Simulation summary

| compound | space group | method | result |
|---|---|---|---|
| CuRhZn2 | I4/mmm | r2SCAN meta-GGA | imaginary part of the interband dielectric function at 0.5 eV 28; imaginary part of the interband dielectric function at 0.75 eV 28; imaginary part of the interband dielectric function at 1 eV 22; imaginary part of the interband dielectric function at 1.25 eV 16; imaginary part of the interband dielectric function at 1.5 eV 15; imaginary part of the interband dielectric function at 2 eV 12 |
| Ge3Se4Sr | Pm | r2SCAN+rVV10 | m_e* (5° from [100]) 0.23 m_0; electron m* (∥ b) 0.25 m_0; electron effective mass at 5° from c* 4.1 m_0 |
| Mg5N4Zn | Pmmn | r2SCAN + spin-orbit coupling | spin splitting ΔE_VB 0.00 meV; valence-band spin-splitting constant 0.00 eV Å; spin splitting of the conduction band 0.00 meV; spin-splitting coefficient α for conduction electrons 0.00 eV Å |
| AuCu5Pd4 | P4/mmm | r2SCAN meta-GGA | real part of the dielectric constant at a wavelength of 633 nm -9.5; imaginary part of the relative permittivity at 633 nm 18 |
| PdPt2Sn4 | R-3m | r2SCAN meta-GGA | DOS at E_F with SOC 0.31 per eV per atom |
| Ca2Li3S6Ta | C2/m | r2SCAN meta-GGA | V/N 19.6 A^3/atom |
| GaInO3 II | - | r2SCAN meta-GGA | number of electrons in occupied 5s states per In atom 0.5; occupied In 5s band centre relative to the VBM -4.49 eV; number of electrons in occupied 5p states per In atom 0.7; occupied In 5p band centre relative to the VBM -2.81 eV; number of electrons in occupied 4s states per Ga atom 0.5; occupied Ga 4s band centre relative to the VBM -5.70 eV |
| K2Se4Te | C2/m | r2SCAN+rVV10 | selenium electric field gradient (V_zz) 48.6 ×10²¹ V/m²; electric field gradient asymmetry η at the selenium nucleus 0.76 |
| Gd2GeO5 | P2_1/c | r2SCAN meta-GGA | second-order elastic constant C44 51.7 GPa; second-order elastic constant C55 34.6 GPa; second-order elastic constant C66 53.3 GPa; second-order elastic constant C15 -25.5 GPa; second-order elastic constant C25 -5.3 GPa; second-order elastic constant C35 -27.9 GPa |
| Mg3Sc2Zn2 | Cmmm | r2SCAN meta-GGA | magnetization M 0.00 Bohr magnetons per atom |
| CaMg5Sb4 | P-3m1 | r2SCAN + spin-orbit coupling | spin splitting ΔE_VB 0.00 meV; valence-band spin-splitting constant 0.00 eV Å; spin splitting of the conduction band 0.00 meV; spin-splitting coefficient α for conduction electrons 0.00 eV Å |
| KTlBaCl6 | P-31c | r2SCAN+rVV10 | mean Bader charge on potassium atoms 0.87 e; mean Bader charge on thallium atoms 1.41 e; mean Bader charge on barium atoms 1.64 e; mean Bader charge on chlorine atoms -0.65 e |